Calculated properties

[scattering in proportion to the density of states in PBEsol with spin-orbit coupling] La4AsP3 (Pm-3m), temperature: 300: Seebeck coefficient without doping at 300 K, with scattering in proportion to the density of states = -53 μV/K